Formula & Case & Functional & Shortest Fe-F distance (center to ligand) [Å] & Longest Fe-F distance (center to ligand) [Å] & Smallest F-Fe-F angle [degrees] & Largest F-Fe-F angle [degrees] \\
\hline
gaseous FeF3⁺ & quintet, cation of: iron trifluoride & ωB97X-D3(BJ) & 1.640 & 1.656 & 106 & 148 \\